Calculated properties

According to r²SCAN ΔSCF on r²SCAN+rVV10 geometries, a surface Al atom (bonded to 5 O, and to F of the adsorbate; 5.5 Å below the adsorbate-free surface's top heavy atom) beside reacted HF (split into F (on Al) and H (on O)) on amorphous Al2O3 bearing 7.2 fluorine atoms per square nanometer (0.90 nm⁻² coverage) (remark: its lab check passed, but had no case like this; one small patch, and a learned potential made the glass; the surface is metastable, as it has a lower form; its calibration, in a metal, may not carry over; other products may be lower) has a BE(Al 2p3/2) relative to E_vac of the surface prior to adsorption (single-line experimental calibration) of 81.21 eV.

At the RPBE ΔSCF on r²SCAN+rVV10 geometries level, a surface Al atom (bonded to 6 Ru and 2 Al, and to O of the adsorbate; 0.1 Å above the adsorbate-free surface's top heavy atom) beside intact adsorbed AlMe2(OiPr) on pristine RuAl(110) (1.00 nm⁻² coverage) (remark: its lab check passed, but had no case like this; its calibration, in a metal, may not carry over; at best metastable, as a reacted form is lower) shows an Al 2p3/2 core-electron binding energy (CEBE) from EF on a scale anchored to one measured line of 72.38 eV.